Computed values

ωB97M-V//r2SCAN+rVV10 predicts that O<sub>2</sub> on clean anatase TiO<sub>2</sub>(101) (coverage 0.86 × 10¹⁴ cm⁻², molecular state) (remark: not checked against measurements) has an adsorption energy (negative if bound) of -0.22 eV.

RPA@PBEsol//r2SCAN+rVV10 predicts that AlCl3 adsorbed on the hydroxylated (-111) surface of monoclinic HfO2 carrying 2.3 terminal OH, 2.3 bridging OH and 2.3 H2O per nm² (associative (non-dissociative) adsorption at 0.76 nm⁻²) (remark: not checked against measurements; counts from the monomer, though the vapour can be largely dimers; a bond of the surface opens) has an adsorption energy (negative if bound) of -2.66 eV.

ωB97M-V//r2SCAN+rVV10 predicts that tBuNH2 adsorbed on β-Si3N4(0001) with 6.0 NH2 and 6.0 NH per nm² (coverage 0.67 × 10¹⁴ cm⁻², molecular state) (remark: not checked against measurements) has an adsorption energy (negative if bound) of -0.51 eV.

rev-vdW-DF2//r2SCAN+rVV10 predicts that atomic H adsorbed on GaN(0001), with H on three in four of the top Ga atoms (adsorbate loading of 0.95 per nm²) (remark: not checked against measurements; the slab has an unscreened polarization field; at best metastable, as a reacted form is lower in r2SCAN+rVV10; a bond of the surface opens) has an adsorption energy (negative if bound) of -1.23 eV and an adsorption energy per half H<sub>2</sub> molecule consumed, free H<sub>2</sub> as reference of 1.20 eV.

rev-vdW-DF2 gives Ir(acac)(CO)2 adsorbed on Ir(111) precovered with 5.6 NH per nm² (1.61 nm² cell, acac: acetylacetonate) (remark: this method missed its lab check on clean surfaces; the layer rearranges into a higher form than its reference, and a lower one may exist; the layer has a lower arrangement that the search missed; the search may have missed a lower arrangement of the layer) an adsorption energy E<sub>ads</sub> (negative = bound) of -1.94 eV and an E<sub>ads</sub> − E<sub>ads</sub>(clean surface), positive if weaker of 1.05 eV.

optB88-vdW//rev-vdW-DF2 gives SiI<sub>4</sub>* on Si-terminated TiSi<sub>2</sub>(021) (C49 phase, cell with a < c < b) (remark: the same calculation in rev-vdW-DF2 missed its lab check; some starts fell apart, so it may be short-lived) an adsorption energy E<sub>ads</sub> (negative = bound) of -0.77 eV and a formation energy relative to HI(g), SiH<sub>4</sub>(g) and H<sub>2</sub>(g) of -3.50 eV.

r2SCAN+rVV10//rev-vdW-DF2 gives SiH3OC(CH3)(CHC(CH3)(O)) adsorbed on Si-terminated MnP-type RhSi(011) (axes b < a < c) (remark: the same calculation in rev-vdW-DF2 missed its lab check; a lower, chelated state may have been missed) an adsorption energy E<sub>ads</sub> (negative = bound) of -2.13 eV and a ΔE<sub>f</sub> [CH<sub>4</sub>(g)/H<sub>2</sub>O(g)/SiH<sub>4</sub>(g)/H<sub>2</sub>(g) reference] of 3.70 eV.

ωB97M-V//r2SCAN+rVV10 predicts that α-quartz SiO<sub>2</sub>(0001) (9.7 geminal silanols per nm²) with adsorbed CF<sub>2</sub> (coverage 0.70 × 10¹⁴ cm⁻², molecular state) (remark: the same calculation in r2SCAN+rVV10 missed its lab check; at best metastable, as a reacted form is lower in r2SCAN+rVV10) has an adsorption energy (negative if bound) of -0.22 eV.